Simulation summary

According to LAK on r2SCAN geometries, an O atom (bonded to 2 Ga and 1 Zn; 3.90 Å from the defect) at interstitial H (charge -1; as H on metal; nearest metals Zn at 1.6 Å, In at 2.1 Å, Zn at 2.1 Å, Ga at 3.0 Å and In at 3.2 Å) in low-density amorphous InGaZnO4 (4.75 g/cm³) (remark: such values missed their lab check; a learned potential made the glass; usually not the lowest form at this charge) has a ¹⁷O quadrupole coupling C_Q (eQV_zz/h) of 4.53 MHz.